Compound; Space group; Theory; DOS within ~0.2 eV of E_F [states/eV per atom]; Average band velocity magnitude at E_F [10⁵ m/s]
AlHfPd; F-43m; r²SCAN; 1.685; 1.640